Computed values

When a short-circuited metal-ferroelectric-metal capacitor with (001)-oriented Pca21 HfO₂ and RuAl(110) electrodes (8 cation planes thick, CsCl-type RuAl strained to fit the film, abrupt single-domain model, polarization counted from cubic fluorite, polarized from bottom to top, with one O moved from the film's outermost layer into the electrode at the bottom interface, one per 79 Å², neutral cell) is calculated with r2SCAN+rVV10 (remark: not checked against measurements), the distance between the vacant site and its nearest Ru neighbour in the relaxed structure is 2.14 Å, the distance between the vacant site and its nearest O neighbour in the relaxed structure is 2.45 Å, the distance between the vacant site and its nearest Hf neighbour in the relaxed structure is 2.20 Å, the distance between the vacant site and its nearest Al neighbour in the relaxed structure is 1.77 Å, the relaxed nearest-neighbour distance from the displaced O to Ru is 2.13 Å and the distance from the moved O to the nearest O (after relaxation) is 2.68 Å.